Computed values

- BaNi2Sn2O7 (I4/mmm): MS0 (remark: not the ground state) maximum local spin moment 1.725 Bohr magnetons